{"compound": "SrCdSbP", "space_group": "P4/nmm", "method": "r2SCAN+rVV10", "mass density [g/cm^3]": 5.63, "E_compound − E_competing phases [meV/atom]": 76, "energy of cohesion [eV atom⁻¹]": 3.10, "N(E_F) [per eV per atom]": 0.11}
{"compound": "TaSbO4", "space_group": "Cc", "method": "r2SCAN+rVV10", "mass density [g/cm^3]": 7.53, "E_compound − E_competing phases [meV/atom]": 7, "energy of cohesion [eV atom⁻¹]": 6.22, "experimental value": "TaSbO4 (stibiotantalite, Pna21): density = 7.46 g/cm³"}
{"compound": "K2SiP2", "space_group": "Ibam", "method": "r2SCAN+rVV10", "mass density [g/cm^3]": 2.10, "E_compound − E_competing phases [meV/atom]": -104, "energy of cohesion [eV atom⁻¹]": 3.36}
{"compound": "SrZr2N3", "space_group": "P-3m1", "method": "r2SCAN+rVV10", "mass density [g/cm^3]": 6.38, "E_compound − E_competing phases [meV/atom]": -11, "energy of cohesion [eV atom⁻¹]": 6.50, "N(E_F) [per eV per atom]": 0.22}
{"compound": "KBa2AgO4", "space_group": "I4/mmm", "method": "r2SCAN+rVV10", "mass density [g/cm^3]": 5.75, "E_compound − E_competing phases [meV/atom]": -19, "energy of cohesion [eV atom⁻¹]": 4.40}
{"compound": "KCl3", "space_group": "P21", "method": "r2SCAN+rVV10", "mass density [g/cm^3]": 2.20, "E_compound − E_competing phases [meV/atom]": 21, "energy of cohesion [eV atom⁻¹]": 2.48}
{"compound": "Ni3Cu10Zn9Ga4", "space_group": "R-3m", "method": "DFT (r2SCAN)", "mass density [g/cm^3]": 8.68, "E_compound − E_competing phases [meV/atom]": 32, "energy of cohesion [eV atom⁻¹]": 3.14, "N(E_F) [per eV per atom]": 0.25}
{"compound": "KH2PO4", "space_group": "I4cm", "method": "r2SCAN+rVV10", "mass density [g/cm^3]": 2.26, "energy of cohesion [eV atom⁻¹]": 4.52, "experimental value": "KH2PO4 (I-42d): density = 2.338 g/cm³ (298 K)"}
{"compound": "stillwellite-type SrBPO5", "method": "r2SCAN+rVV10", "mass density [g/cm^3]": 3.80, "E_compound − E_competing phases [meV/atom]": -27, "energy of cohesion [eV atom⁻¹]": 6.21, "experimental value": "density = 3.699 g/cm³ (trigonal, X-ray density)"}
{"compound": "Bi2O2Te", "space_group": "I4/mmm", "method": "r2SCAN+rVV10", "mass density [g/cm^3]": 9.58, "E_compound − E_competing phases [meV/atom]": -32, "energy of cohesion [eV atom⁻¹]": 3.68}
{"compound": "PbSn(PO4)2", "space_group": "R-3", "method": "DFT (PBEsol)", "mass density [g/cm^3]": 5.82}
{"compound": "zircon-type LuVO4", "space_group": "I41/amd", "method": "DFT (r2SCAN)", "mass density [g/cm^3]": 6.29, "E_compound − E_competing phases [meV/atom]": -196, "energy of cohesion [eV atom⁻¹]": 6.64, "experimental value": "density = 6.23 g/cm³ (zircon type)"}